We ran GGA-PBEsol on LiLa<sub>2</sub>NbO<sub>6</sub> (lithium lanthanum niobium oxide) (space group #14) (under biaxial strain of +1% in the (001) plane, other dimensions fixed) and found that its calculated smallest valence-to-conduction band gap at the same k-point is 3.529 eV.
We ran GGA-PBEsol on Rb<sub>2</sub>ThCl<sub>4</sub>IBr (space group #8) and found that its formation energy is -2.0 eV per atom.
When CaNi4GeP2 (space group P4/mmm) is calculated with PET-OMat-S (machine-learned potential), the C<sub>44</sub> is 71.12 GPa, the isotropic Poisson ratio (VRH) is 0.309, the v<sub>L</sub> (polycrystal) is 5.721 km s⁻¹, the polycrystalline transverse sound velocity is 3.006 km s⁻¹ and the Debye temperature Θ<sub>D</sub> from the average sound velocity is 415.1 K.
When Li<sub>2</sub>HgSiS<sub>2</sub>Se<sub>2</sub> (space group #42) is calculated with HSE, the formation energy is -0.9 eV per atom.
When SnSi<sub>5</sub> (tin silicide) (space group #119) is calculated with WC, the calculated band gap E<sub>g</sub> is 0.2 eV.
When Ba3HfZrTiO9 (space group P3m1) is calculated with r2SCAN+D3(BJ)-ATM (remark: doubtful: the cell and its end members may not have kept one structure), the alloy formation enthalpy from the P-3m1 parent compounds Ba<sub>3</sub>HfZr<sub>2</sub>O<sub>9</sub> and Ba<sub>3</sub>HfTi<sub>2</sub>O<sub>9</sub> is 0.164 meV per atom.
When Pb2SO (space group Pmc21) is calculated with LDA, the hole effective mass (harmonic mean over directions) is 0.487 m_e and the largest normal-mode wavenumber at the simulation cell's Brillouin-zone center is 418.1 cm-1.
When TaWMo2Si8 (space group Pmmm) is calculated with PBEsol+DMFT, the largest persistent d-electron local moment in the paramagnet is 0.051 μB, the maximum instantaneous local moment of a d shell is 1.675 μB and the quasiparticle mass enhancement is 1.027.
We ran r²SCAN on ordered In<sub>0.5</sub>Al<sub>0.5</sub>BN<sub>2</sub> (space group #6) and found that its average electron effective mass is 0.37 m_e.
When Y2RuNi (space group P4/mmm) is calculated with r²SCAN, the formation energy is -0.4 eV per atom.
When open-framework Si (Si24) (space group Cmcm) (+0.8% uniaxial strain along [010]) is calculated with SevenNet-l3i5 (machine-learned potential) (remark: without LO-TO splitting), the maximum zone-center phonon frequency (no LO-TO splitting) is 436 cm-1. Experiment gives unstrained Si (Fd-3m) a highest zone-centre phonon of 520 cm⁻¹ (Raman scattering).
When FrKBr<sub>2</sub> (francium potassium bromide) (space group #166) is calculated with HSE, the calculated band gap E<sub>g</sub> is 5.1 eV.